Computed values

Task: estimate the DFT-r2SCAN result for Yb₂Pd₃Ge₅ [Ibam, no. 72].
Answer: mean Bader charge (Yb) 1.48 e, mean Bader charge (Pd) -0.75 e and mean Bader charge (Ge) -0.14 e

Q: What does r2SCAN+U+rVV10 give for KTl₃Co₂Cl₈ [P3̄m1, no. 164]?
A: The mean Bader charge (K) is 0.84 e, the mean Bader charge (Tl) is 0.79 e, the mean Bader charge (Co) is 1.23 e and the mean Bader charge (Cl) is -0.71 e.

Task: estimate the DFT-r2SCAN result for BaEuAg₂Se₂F₂ [P4mm, no. 99].
Answer: mean Bader charge (Ag) 0.23 e, mean Bader charge (Ba) 1.57 e, mean Bader charge (Eu) 1.63 e, mean Bader charge (Se) -0.98 e and mean Bader charge (F) -0.85 e

Q: What does r2SCAN+U give for CaNi(SeO₄)₂ [R3̄, no. 148]?
A: The mean Bader charge (Ca) is 1.71 e, the mean Bader charge (Ni) is 1.44 e, the mean Bader charge (Se) is 2.94 e and the mean Bader charge (O) is -1.13 e.

Task: estimate the r2SCAN+U result for MnP₂O₇ [P1̄, no. 2].
Answer: mean Bader charge (Mn) 2.17 e, mean Bader charge (P) 3.89 e and mean Bader charge (O) -1.42 e

Task: estimate the DFT-r2SCAN result for Mn2Rh4GaAl [P4/mmm].
Answer: mean Bader charge (Mn) 0.87 e, mean Bader charge (Rh) -1.05 e, mean Bader charge (Ga) 0.53 e and mean Bader charge (Al) 1.94 e

Task: estimate the r2SCAN+U result for Cs₄Fe₃F₁₀ [Cmce, no. 64].
Answer: mean Bader charge (Cs) 0.92 e, mean Bader charge (Fe) 1.56 e and mean Bader charge (F) -0.84 e

Task: estimate the DFT-r2SCAN result for Sc₉MgZr₂ [P4/mmm, no. 123].
Answer: mean Bader charge (Sc) 0.65 e, mean Bader charge (Mg) -0.81 e and mean Bader charge (Zr) -2.51 e

Task: estimate the DFT-r2SCAN result for KTlF₄ [P3₁, no. 144].
Answer: mean Bader charge (K) 0.90 e, mean Bader charge (Tl) 1.97 e and mean Bader charge (F) -0.72 e

Task: estimate the DFT-r2SCAN result for Hf₂CrB₂ [P4/mbm, no. 127].
Answer: mean Bader charge (Hf) 1.54 e, mean Bader charge (Cr) 0.03 e and mean Bader charge (B) -1.56 e

Task: estimate the r2SCAN+rVV10 result for RbCeRhS₃ [P2₁/m, no. 11].
Answer: mean Bader charge (Rb) 0.82 e, mean Bader charge (Ce) 1.89 e, mean Bader charge (Rh) 0.21 e and mean Bader charge (S) -0.97 e

Task: estimate the DFT-r2SCAN result for CaPtSb [P6̄m2, no. 187].
Answer: mean Bader charge (Ca) 1.47 e, mean Bader charge (Pt) -1.23 e and mean Bader charge (Sb) -0.24 e